Calculations on amorphous B44N41H8C7 at 2.928 g/cm³ with DFT-r2SCAN (remark: a learned potential made the glass) yield an εs of 8.20.

Calculations on glassy Ge0.31Te0.57Se0.12 with r²SCAN with HSE06's shift (remark: a learned potential made the glass; this method failed a lab check: Tauc gap, between like materials) yield a computed Tauc gap energy ET of 0.693 eV.

Calculations on amorphous Ti89Si11 oxide with r²SCAN with HSE06's shift (remark: a learned potential made the glass) yield a computed Tauc gap energy ET of 4.05 eV and a refractive index at 633 nm of 2.295.

With r²SCAN with HSE06's shift, we obtain for amorphous Ge29As21Te42Se8 (remark: a learned potential made the glass) a refractive index at 1550 nm of 4.020.

Calculations on glassy silicon aluminum oxynitride (Al/(Si+Al) = 0.14, N/(N+O) = 0.86) with r²SCAN with HSE06's shift (remark: a learned potential made the glass) yield a computed Tauc gap energy ET of 4.75 eV and a refractive index at 633 nm of 1.973.

With DFT-r2SCAN, we obtain for glassy Si0.43Y0.36Mg0.21O1.61 (remark: a learned potential made the glass) a computed gap with tail states of 4.42 eV.

With r²SCAN with HSE06's shift, we obtain for glassy silicon yttrium aluminum oxynitride (Y/(Si+Y+Al) = 0.25, Al/(Si+Y+Al) = 0.08, N/(N+O) = 0.25) (remark: a learned potential made the glass) a computed Tauc gap energy ET of 5.02 eV and a refractive index at 633 nm of 1.754.

With DFT-r2SCAN, we obtain for glassy Si0.5Al0.35Y0.15O1.75 (remark: a learned potential made the glass) an εs of 6.90.

With r²SCAN+rVV10, we obtain for glassy silicon boron oxynitride (B/(Si+B) = 0.47, N/(N+O) = 0.45) (remark: a learned potential made the glass) a material density of 2.279 g/cc, a Young's modulus (Y) of 96.0 GPa, an average coordination number of the cations of 3.48, a bond length (mean) of 1.578 Å and a ΔEf of -1.86 eV atom⁻¹.

Calculations on glassy H-N-Si-C (18 at.% N, 17 at.% Si and 15 at.% C, balance H, 1.943 g/cm3) with DFT-r2SCAN (remark: a learned potential made the glass) yield an εs of 5.13.

With DFT-r2SCAN, we obtain for amorphous Si90Ba5Zr5 oxide (remark: a learned potential made the glass) an εs of 4.71.

Calculations on glassy Hf0.71Nb0.29O2.145 with r²SCAN with HSE06's shift (remark: a learned potential made the glass) yield a computed Tauc gap energy ET of 4.25 eV and a refractive index at 633 nm of 2.181.

With r²SCAN with HSE06's shift, we obtain for glassy hafnium silicon aluminum oxynitride (Si/(Hf+Si+Al) = 0.35, Al/(Hf+Si+Al) = 0.09, N/(N+O) = 0.5) (remark: a learned potential made the glass) a computed Tauc gap energy ET of 3.76 eV and a refractive index at 633 nm of 2.188.

With r²SCAN+rVV10, we obtain for glassy boron silicon aluminum oxynitride (Si/(B+Si+Al) = 0.3, Al/(B+Si+Al) = 0.26, N/(N+O) = 0.23) (remark: a learned potential made the glass) a material density of 2.425 g/cc, a Young's modulus (Y) of 83.3 GPa, an average coordination number of the cations of 3.62, a bond length (mean) of 1.613 Å and a ΔEf of -2.35 eV atom⁻¹.

With DFT-r2SCAN, we obtain for amorphous As20Ge14Se66 (remark: a learned potential made the glass) an εs of 9.06.

Calculations on glassy Si0.33N0.27O0.1H0.3 (2.539 g/cm3) with r²SCAN+rVV10 (remark: a learned potential made the glass) yield a Young's modulus (Y) of 121 GPa, a bond length (mean) of 1.722 Å, a ΔEf of -0.949 eV atom⁻¹ and a pressure of 5.6 GPa.

With DFT-r2SCAN, we obtain for melt-quenched amorphous Cu0.45Zr0.19Pt0.18P0.18 (remark: a learned potential made the glass) a material density of 9.620 g/cc, a mean coordination number of 11.2, a bond length (mean) of 2.702 Å and a ΔEf of -0.487 eV atom⁻¹.

Calculations on glassy Ge–Si–Te–S (10 at.% Ge, 20 at.% Si, 40 at.% Te and 30 at.% S) with r²SCAN with HSE06's shift (remark: a learned potential made the glass; this method failed a lab check: Tauc gap, between like materials) yield a computed Tauc gap energy ET of 0.794 eV.

Calculations on glassy Ti0.92Bi0.08O1.96 with DFT-r2SCAN (remark: a learned potential made the glass) yield an εs of 34.7.

With DFT-r2SCAN, we obtain for glassy silicon calcium boron oxynitride (Ca/(Si+Ca+B) = 0.29, B/(Si+Ca+B) = 0.21, N/(N+O) = 0.13) (remark: a learned potential made the glass) an εs of 7.18.

Calculations on amorphous Si50Ti25Zr25 oxide with r²SCAN with HSE06's shift (remark: a learned potential made the glass) yield a computed Tauc gap energy ET of 4.58 eV and a refractive index at 633 nm of 1.833.

With r²SCAN+rVV10, we obtain for amorphous C90B5N5 at 3.057 g/cm³ (remark: a learned potential made the glass) a Young's modulus (Y) of 668 GPa, a mean coordination number of 3.72, a bond length (mean) of 1.536 Å, a ΔEf of 0.545 eV atom⁻¹ and a pressure of 4.1 GPa.

With DFT-r2SCAN, we obtain for amorphous Si73B27 oxynitride with 25% N (remark: a learned potential made the glass) an εs of 4.47.

With DFT-r2SCAN, we obtain for glassy Ta0.61Ge0.39O2.305 (remark: a learned potential made the glass) an εs of 12.5.